Simulation summary

r2SCAN meta-GGA run on AlN, O_N–C_N pair, in the q = 0 charge state (remark: such values missed their lab check) finished: initial-state ΔBE(N 1s) vs. defect-free crystal (single atom at r = 3.4 Å from defect center) = 0.21 eV, initial-state ΔBE(N 1s) vs. defect-free crystal (single atom at r = 3.8 Å from defect center) = 0.21 eV, initial-state N 1s BE shift vs. the perfect crystal (avg. of 2 atoms, 4.1 Å from defect center) = 0.20 eV, initial-state N 1s BE shift vs. the perfect crystal (avg. of 2 atoms, 4.4 Å from defect center) = 0.23 eV, initial-state N 1s BE shift vs. the perfect crystal (avg. of 2 atoms, 4.5 Å from defect center) = -0.23 eV
r2SCAN meta-GGA run on β-Si3N4 (space group P63/m), Al on Si's site, charge -1 (remark: such values missed their lab check) finished: initial-state N 1s BE shift vs. the perfect crystal (avg. of 4 atoms, 1.8 Å from defect center) = -1.40 eV, initial-state ΔBE(N 1s) vs. defect-free crystal (single atom at r = 3.1 Å from defect center) = -0.45 eV, initial-state ΔBE(N 1s) vs. defect-free crystal (single atom at r = 3.3 Å from defect center) = -0.49 eV, initial-state ΔBE(N 1s) vs. defect-free crystal (single atom at r = 3.4 Å from defect center) = -0.46 eV